Calculated properties

| Formula | Space group | Functional | Remark | Result |
|---|---|---|---|---|
| Os(0001) on LaOCl(001) (matlockite structure) | - | r²SCAN+rVV10 | - | spacing 2.49 Å |
| NdRhO3(011) (Pnma)/magnesium fluoride (100) (P42/mnm) interface, coincidence cell 2 | - | r²SCAN+rVV10 with HSE06 band edges | 4f levels left out | valence offset (film less substrate) 4.75 eV; conduction offset (film less substrate) -2.62 eV |
| silver(111)/yttrium oxyfluoride (0001) (rhombohedral oxyfluoride structure) stack | - | r²SCAN+rVV10 with HSE06 band edges | - | electron barrier 3.14 eV |
| dinickel silicide (101) (Pnma) on top of dysprosium oxide (110) (Ia-3) | - | r²SCAN+rVV10 | this method failed a lab check: work of separation | work of separation 1.60 J/m² |
| palladium monotelluride (10-10) (P63/mmc) on top of barium peroxide (110) (I4/mmm) | - | r²SCAN+rVV10 | this method failed a lab check: work of separation | work of separation 0.446 J/m² |
| Nb2AlC(0001) (P63/mmc)/calcium scandate (100) (Pnma) interface | - | r²SCAN+rVV10 with HSE06 band edges | this method failed a lab check: a barrier's change between two metals on one substrate | electron barrier 2.01 eV; hole barrier 3.18 eV |
| Pmn21 Cu2HgSiS4(110) on R-3m CuInO2(01-12) | - | r²SCAN+rVV10 | - | work of separation 0.617 J/m²; shortest distance across 2.60 Å; interface dipole 0.300 eV |
| LuMg(100) (Pm-3m) on top of lanthanum monosulfide (100) (Fm-3m) | - | r²SCAN+rVV10 | - | work of separation 1.46 J/m²; shortest distance across 2.66 Å; contact potential 1.16 eV |
| Ti2AlC(0001) (P63/mmc)/hafnium oxide (111) (Fm-3m) interface | - | r²SCAN+rVV10 with HSE06 band edges | this method failed a lab check: a barrier's change between two metals on one substrate | electron barrier 1.14 eV; hole barrier 4.30 eV |
| 4H silicon carbide (11-20)/magnesium titanate (01-12) (R-3) interface | - | r²SCAN+rVV10 with HSE06 band edges | - | valence offset (film less substrate) 3.09 eV; conduction offset (film less substrate) 0.961 eV |
| zirconia(001) (P42/nmc)/Ba2ZnBi2(010) (Ibam) interface | - | r²SCAN+rVV10 with HSE06 band edges | - | valence offset (film less substrate) -5.38 eV; conduction offset (film less substrate) 0.280 eV |
| Re3Pt/a-ZrO2 interface | - | r²SCAN with HSE06 band edges | a learned potential made the glass; doubtful | hole barrier 3.53 eV |
| Mn2Au(001) (I4/mmm) on top of MgAl2Se4(0001) (R-3m), coincidence cell 2 | - | r²SCAN+rVV10 | this method failed a lab check: work of separation | work of separation 0.519 J/m² |
| Pnnm FeAs2(010) on Fm-3m SrO(100), fit 2 | - | r²SCAN+rVV10 | - | work of separation 0.446 J/m²; shortest distance across 3.29 Å; interface dipole 1.26 eV |
| silver(111) (Fm-3m) on top of bismuth tantalate (010) (Pnna) | - | r²SCAN+rVV10 | this method failed a lab check: work of separation | work of separation 0.452 J/m² |
| ruthenium aluminide (110) (Pm-3m) on top of aluminum arsenide (110) (F-43m) | - | r²SCAN+rVV10 | - | shortest distance across 2.37 Å; interface dipole 0.290 eV |
| Ca2AsI(10-14) (R-3m)/lead titanate (100) (P4mm) interface | - | r²SCAN+rVV10 with HSE06 band edges | - | valence offset (film less substrate) 2.40 eV; conduction offset (film less substrate) 1.65 eV |
| copper(100) (Fm-3m)/Lu2WO6(001) (P2/c) interface | - | r²SCAN+rVV10 with HSE06 band edges | this method failed a lab check: a barrier's change between two metals on one substrate | electron barrier 0.951 eV; hole barrier 3.79 eV |
| C2/m AlNbO4(001) on Cmcm KCuO2(110) | - | r²SCAN+rVV10 | - | work of separation 0.568 J/m²; shortest distance across 2.01 Å; interface dipole 2.51 eV |
| ZrCuGeAs | P4/nmm | DFT (r2SCAN) | - | formation energy -0.7 eV/atom |
| platinum diarsenide (100) (Pa-3) on top of molybdenum ditelluride (0001) (P63/mmc) | - | r²SCAN+rVV10 | - | work of separation 0.380 J/m²; shortest distance across 3.03 Å; interface dipole 0.514 eV |
| LaSi2 on GaAs(110) | - | r²SCAN with HSE06 band edges | this method failed a lab check: a barrier's change between two contacts on one III–V crystal; this method failed a lab check: a barrier's change between two nitrides or other such compounds on Si or Ge | electron barrier 0.314 eV; hole barrier 0.911 eV |
| magnesium(0001) (P63/mmc) on top of SrNb4O6(001) (P4/mmm) | - | r²SCAN+rVV10 | - | work of separation 0.987 J/m²; shortest distance across 2.02 Å; contact potential 0.885 eV |
| zirconium triselenide monolayer/Td-WTe2 interface | - | r²SCAN+rVV10 | - | unrelaxed work of separation 0.272 J/m²; spacing 3.44 Å; work function of the contact 4.71 eV; change of vacuum level on adding the sheet 0.200 eV |